First-principles data

crystal & symmetry & case & theory & calculated gap between filled and empty levels [eV] \\
\hline
ordered HfSe$_{0.5}$Te$_{1.5}$ & P-3m1, no. 164 & Hf$_{i}$ (q = 0) center, 36-atom cell & HSE06+D3(BJ) & 0.000 \\